| formula | case | functional | remark | result |
|---|---|---|---|---|
| amorphous SiO2 surface with an OH density of 4.1 nm⁻² | reaction O-H* + Ru(chd)(CO)3 → O-Ru(CO)3(chd·H)* (Ru(chd)(CO)3 = tricarbonyl(1,3-cyclohexadiene)ruthenium) at a full inhibitor layer of butylphosphonic acid (bound by BuPO3H2 + OH* → PC4H10O3* + H2O; 3.4 per nm²), less one molecule per cell,, 1.45 nm² cell, gas at 10 Pa | transition-state theory on r2SCAN+rVV10 | not checked against measurements; one patch of a glass that a learned potential made; the product can fall back, so it assumes a further step that takes 1 s; the slab has a lower form; with estimated vibrations | log10 of the net rate per site in s⁻¹, ignoring competing reactions (150 °C) -23.5; log10 of the net rate per site in s⁻¹, ignoring competing reactions (250 °C) -21.5; log10 of the net rate per site in s⁻¹, ignoring competing reactions (350 °C) -20.5 |
| elementary step AlH(CH3)2Cl* + Ir(CO)3* → Al(CH3)2Cl* + IrH(CO)3* on Al/Ir-terminated IrAl(110) | - | harmonic transition-state theory on rev-vdW-DF2 | this method missed its lab check on barriers; a bond is so stretched that an adsorbate may be little more than its pieces | log10 of the forward rate constant in s⁻¹ (200 °C, per site at unit coverages) 2.1; log10 of the forward rate constant in s⁻¹ (300 °C, per site at unit coverages) 4.0; log10 of the forward rate constant in s⁻¹ (400 °C, per site at unit coverages) 5.3 |
| Si(100)-(2×1) surface with all dimers doubly occupied by F (one per dimer atom) | one impact of a neutral 15 eV Ar atom, incident along the normal, aimed at a point 0.1 Å from the highest Si atom, on a line that passes 0.59 Å from F 1.5 Å above the top and 0.10 Å from Si at the top, slab at 0 K, depths below the host's highest atom, negative above it | r2SCAN molecular dynamics | one trajectory, not a mean | gain in potential energy (at 328.4 fs) 6.83 eV |
| H-transfer step from adsorbed SiHCl to the Rh(111) surface, SiHCl* → SiCl* + H* | - | harmonic transition-state theory on rev-vdW-DF2 | this method missed its lab check on barriers; the saddle is mainly another motion than the bond's breaking | log10 of the forward rate constant in s⁻¹ (200 °C) 10.5; log10 of the forward rate constant in s⁻¹ (300 °C) 10.9; log10 of the forward rate constant in s⁻¹ (400 °C) 11.1; log10 of the backward rate constant in s⁻¹ (300 °C, per site at unit coverages) 4.4 |
| In-Ga-Zn oxide (amorphous, 3:1:2 metal atomic ratio) | O atom (bonded to 4 In; 3.01 Å from the defect) at an O vacancy holding one H (charge +1; as H on metal; the missing O was bonded to 3 In and 1 Zn; nearest metals Zn at 1.7 Å, In at 2.2 Å, In at 2.5 Å, In at 2.6 Å and In at 3.4 Å) | HSE06 on r2SCAN geometries | such values missed their lab check; a learned potential made the glass; includes a lasting rearrangement of the glass | quadrupole coupling C_Q of ¹⁷O 1.43 MHz |
| amorphous In-Ga-Zn oxide (In:Ga:Zn = 2:1:1) | In atom (bonded to 5 O and 1 H; to 6 O without the defect; 2.09 Å from the defect) at interstitial H (charge -1; as H on metal; nearest metals Zn at 1.6 Å, In at 2.1 Å, Ga at 2.7 Å, Zn at 2.8 Å and In at 3.2 Å) | LAK on r2SCAN geometries | such values missed their lab check, which had only other elements; a learned potential made the glass; usually not the lowest form at this charge; the sign means little, as η is near 1 | quadrupole coupling C_Q of ¹¹⁵In -207 MHz |
| gaseous GaEt3(NMe3) | - | PBE0-D3(BJ) | - | Ga-C distance (centre to ligand) 1.995 Å; Ga-N distance (centre to ligand) 2.207 Å; intrinsic atomic orbital charge on the central Ga 0.74 e; Bader charge on the central Ga 1.34 e |
| gaseous InMe(NMe2) | name: (dimethylamido)(methyl)indium | ωB97X-D3(BJ) | - | Hirshfeld charge on the In atom 0.39 e; Hirshfeld charge on the methyl ligand -0.15 e; Hirshfeld charge on the dimethylamido ligand -0.24 e; Hirshfeld spin population on the In atom 0.71; Hirshfeld spin population on the methyl ligand 0.20; Hirshfeld spin population on the dimethylamido ligand 0.09 |
| reaction MoI2* + H* → MoI* + HI* on the Mo(111) surface | - | rev-vdW-DF2 | this method puts whole depositions too far uphill | reaction energy (each species adsorbed separately) 2.41 eV |
| glassy Al3O3N | reaction Al-O + H2O → Al-OH + H-O of one molecule with one Al-O bond, mean over 2 typical bonds | r2SCAN+rVV10 | barely checked against measurements; a learned potential made the glass; probably about 0.2 eV too low, to judge by coupled cluster on molecules; the search is unsure in glasses with a metal; many such bonds gave no path; the molecule may have easier ways to react; at some sites the attacked bond doesn't fully break; at some sites it includes a lasting rearrangement of the glass | transition-state energy (relative to the free gas and the empty glass) 1.57 eV |
| non-crystalline InGaZnO4 | O atom (bonded to 2 Ga and 1 Zn; 3.13 Å from the defect) at an O vacancy holding one H (charge +1; as H on metal; the missing O was bonded to 1 Ga and 2 Zn; nearest metals Zn at 1.8 Å, Zn at 2.6 Å, Ga at 3.5 Å, Zn at 3.6 Å and Zn at 3.6 Å) | r²SCAN | such values missed their lab check; a learned potential made the glass; includes a lasting rearrangement of the glass; the sign means little, as η is near 1 | quadrupole coupling C_Q of ¹⁷O 4.28 MHz; field-gradient asymmetry η 0.90 |
| interstitial H near the interface of amorphous HfO2 on amorphous InGaZn4O7 | 1.1 Å into the amorphous InGaZn4O7 from interface 1, bonded to 1 O at charge +1, bonded to 1 Hf + 1 Zn at charge -1, Fermi level at the VBM of amorphous InGaZn4O7, against H2 molecules | r²SCAN | one site in one model; not checked against measurements | formation energy (charge +1) -2.00 eV; formation energy (charge -1) 2.69 eV |